formula  space group  system  functional  remark  defect formation energy [eV]
ordered Cd0.875Hg0.125S0.25Se0.75  No. 156  neutral Vac_Cd (site 2 of 3), 32-atom cell, from the pure elements  GAM  doubtful: it includes the strain energy of another functional's geometry  2.9